Computed values

When the double perovskite InO$_6$ReSr$_2$(010) surface (film 8.6 angstroms in thickness) is calculated with BLYP (remark: doubtful: it includes the strain energy of another functional's geometry), the surface formation energy is 0.99 J/m2.
We ran r²SCAN on Sn at the Ta position (SnTa) in O$_5$Ta$_2$ [Cmmm] (12.5% Sn substitution) and found that its unit cell dimension a is 3.853 Å, its lattice constant b is 13.09 Å, its lattice parameter c is 3.868 Å, its ⟨d$_{NN}$⟩ (dopant site, 6-fold coordination) is 2.048 Å and its relative change in volume per atom is 1.087 %.
We ran HSE06 on Ag at the Zn position (AgZn) in LaPt$_2$Zn$_2$ [P2/m] (sublattice concentration 1/12) and found that its mean density of states in a window of roughly ±0.4 eV centred on E$_F$ is 0.381 states/eV per atom.
When VRh [P4/mmm] is calculated with WC, the calculated band gap E$_g$ is 0.00 eV.
We ran r²SCAN on the (10-11) surface of PdNi2 [P-3m1] (8.8 Å film) and found that its mean density of states in a window of roughly ±0.2 eV centred on E$_F$ is 1.010 states/eV per atom, its near-E$_F$ spin polarization is -63.27 % and its largest local magnetic moment (spin contribution) is 0.979 μ_B.
We ran r²SCAN+rVV10 on As at the Te position (As$_{Te}$) (site 2 of 4) in S$_4$Te$_4$VW$_3$ [P3m1] (sublattice concentration 1/16) and found that its mean density of states in a window of roughly ±0.4 eV centred on E$_F$ is 0.174 states/eV per atom, its near-E$_F$ spin polarization is -26.61 %, its total spin moment per cell is 4.763 μ_B and its largest local magnetic moment (spin contribution) is 1.161 μ_B.
When Ba2Mg6In [C2/m] is calculated with HISS, the calculated band gap E$_g$ is 0.00 eV.
We ran r²SCAN+rVV10 on the AgCl$_7$Rb$_2$(100) surface [C2/m] (film 10.0 angstroms in thickness) and found that its electron affinity (EA) is 5.35 eV.
When the (100) surface of Sr2NiH5 [I4mm] (10.3 Å film) is calculated with LDA, the calculated band gap E$_g$ is 0.00 eV.
When CoGeZr [P4/nmm] is calculated with vdW-DF2, the mean density of states in a window of roughly ±0.2 eV centred on E$_F$ is 0.953 states/eV per atom, the Hill shear modulus is 65.16 GPa, the Hill Young's modulus E$_H$ is 166.1 GPa, the C$_{11}$ is 180.3 GPa, the C$_{12}$ is 92.33 GPa and the C$_{13}$ is 81.49 GPa.
We ran HSE06 on CoTa [P2$_1$/m] and found that its calculated band gap E$_g$ is 0.00 eV.
When the BrHK$_2$O(100) surface [P2$_1$/m] (film 6.3 angstroms in thickness) is calculated with HSE06, the geometric slab thickness excluding atomic radii is 3.889 Å and the shortest nearest-neighbor distance is 0.964 Å.
When F$_6$HgKLi [P312] is calculated with PET-MAD-S 1.6 (machine-learned potential), the E$_f$ is -1.96 eV/atom.
When the FMnRaSb(100) surface [P4/nmm] (film 4.5 angstroms in thickness) is calculated with PBEsol (remark: not the ground state), the work function is 3.37 eV.
We ran PBEsol on AsFePRuY [C2] and found that its mean density of states in a window of roughly ±0.4 eV centred on E$_F$ is 0.488 states/eV per atom and its mixing energy relative to YRu$_2$AsP and YFe$_2$AsP in the I4mm structure is 37.35 meV per atom.
When the PtSbSe(001) surface [P2$_1$3] (film 6.3 angstroms in thickness) is calculated with PBEsol, the mean density of states in a window of roughly ±0.2 eV centred on E$_F$ is 0.720 states/eV per atom.
When a neutral vacancy on the Cu sublattice (VCu) in CuNi$_3$ [Cmmm] (32 atoms/cell) is calculated with PBEsol, the mean density of states in a window of roughly ±0.4 eV centred on E$_F$ is 1.530 states/eV per atom, the near-E$_F$ spin polarization is -46.13 %, the total spin moment per cell is 11.86 μ_B and the largest local magnetic moment (spin contribution) is 0.601 μ_B.
When Re at the Mn position (ReMn) in AlMn$_4$W [F-43m] (sublattice concentration 1/16) is calculated with r²SCAN (remark: doubtful: it includes the strain energy of another functional's geometry), the energy of substitution is -0.09 eV.
We ran PBEsol on the (110) surface of Co4Zn [I4/m] (3.9 Å film) and found that its work function is 4.50 eV.
We ran r²SCAN on the Au$_2$Cu$_3$(001) surface [Immm] (film 14.6 angstroms in thickness) and found that its mean NN distance is 2.566 Å, its geometric slab thickness excluding atomic radii is 12.81 Å and its shortest nearest-neighbor distance is 2.499 Å.
When the (100) surface of FeRh2Pt [I-4m2] (3.8 Å film) is calculated with vdW-DF2, the net spin moment is 0.99 Bohr magnetons per atom.
When the (010) surface of Y6GaTe5 [C2/m] (19.2 Å film) is calculated with r²SCAN+D3(BJ)-ATM, the mean density of states in a window of roughly ±0.2 eV centred on E$_F$ is 0.515 states/eV per atom.
We ran PBEsol on MgZrPtAg [F-43m] and found that its volume is 17.6 Å^3/atom.
When Pd substituting for Au in A15 Zr3Au [Pm-3n] (1 in 8) is calculated with PET-MAD-S 1.6 (machine-learned potential), the energy of substitution is 0.29 eV.
When CaO$_8$P$_2$Zr [C2/m] is calculated with r²SCAN, the bulk elastic modulus is 71 GPa.
When B at the C position (BC) (site 1 of 2) in C$_3$N$_2$Ti$_6$ [C2/m] (sublattice concentration 1/9) is calculated with PBEsol, the mean density of states in a window of roughly ±0.4 eV centred on E$_F$ is 0.354 states/eV per atom.
When P substituting for Si in a sheet of SiC (6.25% P) is calculated with r²SCAN, the total spin moment per cell is 1 μ_B and the largest local magnetic moment (spin contribution) is 0.153 μ_B.
We ran PBEsol on S substituting for P in Y2Pd6P3 [P31m] (1 in 9) and found that its mean density of states in a window of roughly ±0.4 eV centred on E$_F$ is 0.437 states/eV per atom.
When the AlMg$_3$Zn(110) surface [C2/m] (film 16.7 angstroms in thickness) is calculated with r²SCAN+D3(BJ), the mean density of states in a window of roughly ±0.2 eV centred on E$_F$ is 0.382 states/eV per atom.
We ran HSE12s on BaGeMg [P2$_1$3] and found that its calculated band gap E$_g$ is 0.80 eV.
When Nb at the Sc position (Nb$_{Sc}$) (14-fold site) in Ru$_4$Sc$_3$V [P4/mmm] (sublattice concentration 1/12) is calculated with r²SCAN, the mean density of states in a window of roughly ±0.4 eV centred on E$_F$ is 0.473 states/eV per atom.
We ran HSE06 on Br$_3$Cl$_3$K$_2$S [Fmm2] and found that its E$_f$ is -0.89 eV/atom.